DFT results

| Formula | Symmetry | System | Method | Remark | Result |
|---|---|---|---|---|---|
| La2PdGa | P4/mmm | - | DFT (r2SCAN) | doubtful | density of states within about 0.2 eV of the Fermi energy 0.573 states/eV per atom |
| Zr6IrTe2 | P31m | neutral Ir-on-Te antisite, 27-atom cell | DFT (r2SCAN) | - | mean outward relaxation of the nearest neighbours around the defect -0.107 Å; maximum displacement of a host atom from its unrelaxed position 0.175 Å |
| Sr2Au3Al6(10-10) slab | P-62m | film thickness 13.7 Å | vdW-DF2 | doubtful: it includes the strain energy of another functional's geometry | surface energy per unit area 1.1 J/m2 |
| AgCu4Al3 | P3m1 | - | GAM | - | density of states within about 0.4 eV of the Fermi energy 0.285 states/eV per atom |
| InBi4Se7 | P-3m1 | neutral vacancy on the selenium sublattice (site 3 of 4), simulation box of 36 atoms | DFT (LDA) | - | density of states within about 0.4 eV of the Fermi energy 0.298 states/eV per atom |
| TiIn3(1 0 0) slab | I4/mmm | film thickness 8.3 Å | HISS | - | computed VBM–CBM gap 0.0 eV |
| ordered Sc0.2In0.8N | Cm | neutral vacancy on the nitrogen sublattice (site 2 of 5), simulation box of 30 atoms | vdW-DF2 | doubtful: the moment doesn't fit the electron count, so bands are partly filled on this k-mesh | total magnetization of the cell 0.778 μB; largest atomic spin magnetic moment 0.105 μB |
| ordered Sc0.5Al0.5N | - | thin film exposing the (001) face, slab thickness ca. 8 Å, Miller indices {100} in the underlying cubic lattice, In substitution at the outermost Sc positions | hybrid DFT (HSE06) | - | conduction band minimum below the vacuum level 1.9 eV |